Calculated properties

compound	space group	system	theory	result
Ru4Ir5	I4/mmm, No. 139	-	r2SCAN+rVV10	D(E) averaged from about 0.2 eV below to about 0.2 eV above E_F 0.854 states/eV per atom
TaTiPt2	P4/mmm, No. 123	-	TM	D(E) averaged from about 0.2 eV below to about 0.2 eV above E_F 1.101 states/eV per atom; avg. Fermi velocity v_F 4.219 10⁵ m/s
Mg2In3	R-3m, No. 166	(11-20) plane strained biaxially by -3%	optB88-vdW	D(E) averaged from about 0.2 eV below to about 0.2 eV above E_F 0.353 states/eV per atom
InTe2	P-3m1, No. 164	(10-10) plane strained biaxially by +1%	r2SCAN+SOC	D(E) averaged from about 0.2 eV below to about 0.2 eV above E_F 0.565 states/eV per atom; avg. Fermi velocity v_F 6.715 10⁵ m/s